Computed values

Crystal & Symmetry & System & Method & Remark & Result & experiment \\
\hline
Rh & - & - & PBE & - & near-Fermi-level density of states (DOS, window half-width ≈ 0.2 eV) 1.363 states/eV per atom; average Fermi velocity 5.872 10⁵ m/s & - \\
Cu₂SrN₂ & P2/m, no. 10 & - & PBE & - & E_f 0.20 eV/atom & - \\
SnHfS₄ & P2/m, no. 10 & atomically thin sheet, 2 layers & r²SCAN+D3(BJ) & - & average nearest-neighbour interatomic distance 2.542 Å; thickness d from the bottommost to the topmost atom 8.854 Å; average interlayer spacing 5.950 Å & - \\
ordered Rb₀.₅Li₀.₅TaO₃ & Pmm2, no. 25 & F atom occupying an O lattice site (next to 2 Ta), 8.33% F & PBEsol & - & lattice parameter a 4.003 Å; cell parameter along the b axis 8.189 Å; c-axis lattice parameter 3.937 Å; ⟨dNN⟩ (dopant site, 2-fold coordination) 2.238 Å; per-atom volume change ΔV/V0 1.160 % & - \\
Sb₂SSeTe & R3m, no. 160 & atomically thin sheet, 1 layer & LDA & - & directional harmonic mean hole mass ⟨1/mh*⟩⁻¹ 0.620 m_0 & - \\
AlGa₂AsSb₂ & P3m1, no. 156 & - & PET-OMat-S (machine-learned potential) & - & isotropic shear modulus μ (Hill approximation) 29.84 GPa; Hill-averaged Young's modulus 74.41 GPa; elastic modulus C11 92.28 GPa; elastic modulus C12 29.69 GPa; elastic modulus C13 23.43 GPa; elastic modulus C33 103.5 GPa & - \\
Cs3RbO2 & R-3m & - & rVV10 & doubtful: it includes the strain energy of another functional's geometry & E_f -1.17 eV/atom & - \\
Ni₂MgO₄ & I4₁/a, no. 88 & - & rSCAN & - & total magnetic moment per atom 0.29 μB per atom & - \\
VTa₂C₃ & Immm, no. 71 & - & PET-MAD-S 1.6 (machine-learned potential) & - & shear sound speed (polycrystalline) 3.653 km s⁻¹; θD from the mean sound velocity 551.7 K & - \\
EuCd2As2 & P-3m1 & Y substituting for Eu, 1 in 6 & PBEsol & - & near-Fermi-level density of states (DOS, window half-width ≈ 0.4 eV) 0.572 states/eV per atom; near-EF spin polarization 62.56 %; M_tot per cell 35.45 μB; largest single-site spin moment (m_max) 6.788 μB & - \\
NiAs-type NiBi & - & - & PBEsol & - & lattice parameter a 4.102 Å; c-axis lattice parameter 5.174 Å; ρ 11.79 g/cm3; average nearest-neighbour interatomic distance 2.643 Å; average nearest-neighbor distance around Bi (CN = 6) 2.699 Å & a = 4.072, c = 5.345 Å (NiAs type) \\
ordered PbS₀.₅Te₀.₅ & C2/m, no. 12 & (010) surface, 17.6 Å film & PBEsol & - & surface energy γ 0.32 J m⁻² & - \\
Al₂Ni₄CoSi₃ & Amm2, no. 38 & Ag atom occupying a Ni lattice site (next to 2 Al, 6 Ni and 6 Si), 25% Ag & LAK & - & near-Fermi-level density of states (DOS, window half-width ≈ 0.4 eV) 0.433 states/eV per atom & - \\
HfN & P6₃/mmc, no. 194 & (101̄0) surface, 10.8 Å film & PBEsol & - & vacuum work function 3.80 eV & HfN (Fm-3m): work function 3.7 eV \\
hexagonal diamond Si & P63/mmc & neutral Li interstitial, 36-atom cell & PBEsol & - & max. displacement of host atoms 0.074 Å & - \\
TaTiSi₄ & F222, no. 22 & - & r²SCAN & - & mean atomic volume 14.2 Å^3/atom & - \\
MoPt2-type Pt₂W & - & neutral Pt vacancy, 27-atom cell, Pt-rich & r²SCAN+SOC & doubtful: it includes the strain energy of another functional's geometry & formation enthalpy 2.36 eV & - \\
Ti₂ZrMo₂N₅ & C2/m, no. 12 & - & r²SCAN & - & mean atomic volume 10.3 Å^3/atom & - \\
WTaSe₄ & - & Sb atom occupying a Ta lattice site in a sheet, 1 in 6 & r²SCAN & doubtful: it includes the strain energy of another functional's geometry & ΔE_sub 3.67 eV & - \\
monoclinic ZrO₂ & - & (001) surface, 10.4 Å film & PBE & - & conduction band minimum below the vacuum level 3.42 eV & ZrO2 (phase not stated): electron affinity 2.5 eV \\
InScN2 & Pna21 & (010) surface, 7.0 Å film & PBEsol & - & average nearest-neighbour interatomic distance 2.045 Å; film thickness measured between the outermost atomic centers 5.332 Å; minimum distance between any two atoms 1.993 Å & - \\
Al₄La & I4/mmm, no. 139 & (100) surface, 8.7 Å film & WC & doubtful: it includes the strain energy of another functional's geometry & surface energy γ 1.07 J m⁻² & - \\
MgH₂MoO₅ & P1̄, no. 2 & - & PBEsol & doubtful: it includes the strain energy of another functional's geometry & E_f -1.93 eV/atom & - \\
Mo2N & R-3m & (11-20) surface, 5.8 Å film & PET-OMat-S (machine-learned potential) & - & surface energy γ 2.43 J m⁻² & - \\